{"formula": "wz-Al₀.₇₅Sc₀.₂₅N:Mg,Zr with 4.17% Mg and 4.17% Zr as percentages of all cation sites", "case": "fully relaxed, one Al₃₂Sc₁₂Zr₂Mg₂N₄₈ SQS, uniform switching through the layered hexagonal (P6_3/mmc) structure", "xc": "LDA", "remark": "the same calculation in r2SCAN+rVV10 missed its lab check; real films switch at far lower fields", "intrinsic coercive field from max. dE/dP along the path, forward switching [MV/cm]": 9.0, "intrinsic E_c from the steepest slope of the path (backward) [MV/cm]": 8.1}
{"formula": "polar orthorhombic (Pca21) Hf0.5Zr0.5O2 with La on 6.25% of the cation sites and Ta on 6.25% of the cation sites", "case": "(001) film at -2% biaxial strain, one quasi-random Hf14Zr14La2Ta2O64 cell, uniform polarization reversal through the tetragonal structure", "xc": "LDA", "remark": "the same calculation in r2SCAN+rVV10 missed its lab check; real films switch at far lower fields", "intrinsic coercive field from max. dE/dP along the path, forward switching [MV/cm]": 9.0, "intrinsic E_c from the steepest slope of the path (backward) [MV/cm]": 10.0}
{"formula": "wz-AlN:Ga,Lu with 12.5% Ga and 12.5% Lu as percentages of all cation sites", "case": "fully relaxed, one Al₃₆Ga₆Lu₆N₄₈ SQS, uniform switching through the layered hexagonal (P6_3/mmc) structure", "xc": "r2SCAN+rVV10", "remark": "this method missed its lab check; real films switch at far lower fields", "intrinsic coercive field from max. dE/dP along the path, forward switching [MV/cm]": 28.3, "intrinsic E_c from the steepest slope of the path (backward) [MV/cm]": 28.7}
{"formula": "polar orthorhombic (Pca21) ZrO2 with Al on 6.25% of the cation sites and Ta on 6.25% of the cation sites", "case": "(001) film at -2% biaxial strain, one quasi-random Zr28Al2Ta2O64 cell, uniform polarization reversal through the tetragonal structure", "xc": "r2SCAN", "remark": "the same calculation in r2SCAN+rVV10 missed its lab check; real films switch at far lower fields", "intrinsic coercive field from max. dE/dP along the path, forward switching [MV/cm]": 8.5, "intrinsic E_c from the steepest slope of the path (backward) [MV/cm]": 10.4}